Crystal & Functional & Remark & Result \\
\hline
orthorhombic Pb2OClF (001) covered by hexagonal BN (0001) & r²SCAN+rVV10 & - & work of separation W_sep 0.27 J/m2; closest atomic contact across the interface 2.51 Å; interface dipole potential -0.16 eV \\
Pd (111) in contact with anatase-type TiO2 (101) & r²SCAN+rVV10 & this method failed a lab check: a work of adhesion's change between two substrates & work of separation W_sep 0.93 J/m2; interfacial work of adhesion (bounded above by 2γ of the metal) 0.93 J/m2; θ_c 120 deg \\
monoclinic YNbO4 (010) covered by monoclinic La2SiO5 (100) & r²SCAN+rVV10 & - & work of separation W_sep 1.08 J/m2; closest atomic contact across the interface 2.27 Å; interface dipole potential -1.70 eV \\
cubic GaAs (110) covered by cubic TbTe (100) & r²SCAN+rVV10 & this method failed a lab check: work of separation & work of separation W_sep 0.97 J/m2 \\
I4/mmm WSi2(001) on P-4m2 HgCdTe2(001) [zincblende (100)] & r²SCAN+rVV10 & this method failed a lab check: work of separation & work of separation W_sep 0.88 J/m2 \\
orthorhombic FeAs2 (101) covered by cubic Pt (100) & r²SCAN+rVV10 & this method failed a lab check: work of separation & work of separation W_sep 3.37 J/m2 \\
Tl (0001) in contact with Mg-terminated MgB2 (0001) & r²SCAN+rVV10 & - & work of separation W_sep 1.23 J/m2; interfacial work of adhesion (bounded above by 2γ of the metal) 0.94 J/m2; θ_c 0 deg; film–substrate separation 2.68 Å \\
orthorhombic Ru2Si (001) covered by tetragonal YSi2 (001) & r²SCAN+rVV10 & - & work of separation W_sep 3.91 J/m2; closest atomic contact across the interface 2.26 Å; work function difference (YSi2 minus Ru2Si) -0.18 eV \\